DFT results

We ran DFT-PBEsol on MgTl₂Br₂Cl₂ (I4/mmm) and found that its lowest optical phonon at the zone centre (negative if imaginary) is 23.20 cm⁻¹, its mean electronic relative permittivity is 4.370, its long-wavelength refractive index (mean over directions) is 2.091 and its birefringence (extraordinary less ordinary index) is -0.005. We ran WC on Mn₃Si₄ (I4/mmm) (FM state) and found that its calculated band gap is 0.00 eV. When BaSiN2O8 (C2/m) is calculated with BEEF-vdW (remark: doubtful: it includes the strain energy of another functional's geometry), the formation energy is -0.94 eV/atom. When Al₂MgGeO₆ (R3) is calculated with SevenNet-l3i5 (machine-learned potential), the shear modulus (Hill average) is 114.7 GPa, the Young's modulus (Hill average) is 288.0 GPa, the elastic constant C11 is 370.7 GPa, the elastic constant C12 is 137.4 GPa, the elastic constant C13 is 96.74 GPa and the elastic constant C33 is 364.9 GPa. When Ca2Au4GaGe3 (P-4m2) (at 2 GPa) is calculated with DFT-PBEsol (remark: doubtful: the average over energy may be far from the value at the Fermi level itself, and can even change the other way), the density of states within about 0.2 eV of the Fermi level is 0.393 states/eV per atom. When Cu4IrNiAl6 (P4mm) (on the lattice of Ru4IrNiAl6) is calculated with r2SCAN+rVV10, the density of states within about 0.4 eV of the Fermi level is 0.248 states/eV per atom. When In2Al2STe3 (P3m1) (+2% biaxial strain in the (0001) plane, other dimensions held) is calculated with PBEsol+D3(BJ), the calculated smallest direct gap is 0.409 eV. When ordered Mg₃PdAl₀.₅Ga₀.₅ (Pmm2) (under uniaxial strain of -1% in the [010] direction) is calculated with SevenNet-0 (machine-learned potential) (remark: doubtful: it relaxed to a cell whose proportions differ from the given one's by over 8%), the volume is 19.4 Å³/atom. We ran DFT-PBEsol on Mo₂VZrN₄ (P2/m) (P2/m-ordered, unlike-pair fraction 22%) and found that its volume is 10.0 Å³/atom. When PtSn₂TiS₈ (Cm) is calculated with DFT (LDA) (remark: doubtful: it includes the strain energy of another functional's geometry), the formation energy is -0.75 eV/atom. We ran SevenNet-l3i5 (machine-learned potential) on RhNiCs₂S₄ (P2/c) (under uniaxial strain of -1% in the [010] direction) and found that its volume is 22.7 Å³/atom. We ran SevenNet-0 (machine-learned potential) on Co₃Cr (I4/mmm) (under biaxial strain of -1% in the (001) plane) and found that its energy relative to the unstrained cell is 0.739 meV/atom and its mean in-plane stress, positive in tension is -1.117 GPa. We ran SevenNet-0 (machine-learned potential) on CsLaPb2O6 (P4/mmm) and found that its bulk modulus is 104 GPa. We ran MACE-MPA-0 (machine-learned potential) on Pt₂La₃N₃P₂ (I4/mmm) and found that its formation energy is -1.19 eV/atom. We ran rev-vdW-DF2 on TiPtO4 (P2/m) and found that its density of states within about 0.2 eV of the Fermi level is 0.095 states/eV per atom and its energy relative to the Imm2 structure is -8.75 meV/atom. When Zn₆Gd₂Ca (P6/mmm) is calculated with LDA+U+SOC, the magnetic moment is 1.65 μB/atom. We ran rVV10 on C₈H₁₈N₄O₆ (P2₁/c) (remark: doubtful) and found that its electron effective mass is 4.86 m_e. When B2 VRu (Pm-3m) (started as P4/mmm) is calculated with DFT (r2SCAN), the formation energy is -0.29 eV/atom. We ran DFT-PBEsol on Sn₄Au₃ (C2/m) and found that its density of states within about 0.2 eV of the Fermi level is 0.379 states/eV per atom. We ran DFT (r2SCAN) on Sr4Sn3O10 (I4/mmm) and found that its volume is 14.0 Å³/atom. When In2Cu2BiSb (P-4m2) (at 1 GPa) is calculated with DFT-PBEsol, the volume is 22.0 Å³/atom. When BiLi₉Sb₂ (Immm) (under biaxial strain of -1.5% in the (001) plane) is calculated with GW (G0W0 from r2SCAN), the calculated smallest direct gap is 1.288 eV. We ran PET-OMat-S (machine-learned potential) on Li₈Ag (I4/mmm) and found that its shear modulus (Hill average) is 7.85 GPa, its Young's modulus (Hill average) is 20.49 GPa, its elastic constant C11 is 30.44 GPa, its elastic constant C12 is 7.00 GPa, its elastic constant C13 is 14.91 GPa and its elastic constant C33 is 22.89 GPa. We ran r2SCAN+rVV10 on PtVSe₂Te₂ (P-3m1) and found that its density of states within about 0.2 eV of the Fermi level is 0.458 states/eV per atom, its spin polarisation near the Fermi level is 67.59 % and its largest spin moment on one atom is 1.704 μB. We ran hybrid DFT (HSE06) on ordered Cs₀.₅K₀.₅Te₀.₅Se₀.₅ (P3m1) (lattice fixed to that of CsRbTeSe) and found that its calculated smallest direct gap is 1.911 eV and its hole mass (harmonic mean over directions) is 1.786 m_e. When MgCaSr₂Cl₈ (Pmmm) is calculated with DFT-PBEsol, the energy relative to the Immm order is 9.975 meV/atom. We ran PET-OMat-S (machine-learned potential) on NiSrO₃ (P6₃mc) and found that its lowest optical phonon at the zone centre (negative if imaginary) is 79.49 cm⁻¹. We ran SCAN on Na2AgAuSe2 (P-6m2) (remark: doubtful: it includes the strain energy of another functional's geometry) and found that its formation energy is -0.66 eV/atom. When ordered K₀.₅Rb₂.₅AgBr₂ (C2/m) is calculated with DFT-PBEsol, the volume is 40.9 Å³/atom. When NbNiGe₂ (P4/nmm) (FM state) is calculated with DFT-PBEsol, the magnetic moment is 0.08 μB/atom. When ZrNbS4 (P2/m) is calculated with rVV10, the formation energy is -1.38 eV/atom. When Cu₂YMg (P6₃/mmc) (external pressure of 20 GPa) is calculated with hybrid DFT (HSE06), the density of states within about 0.2 eV of the Fermi level is 0.519 states/eV per atom.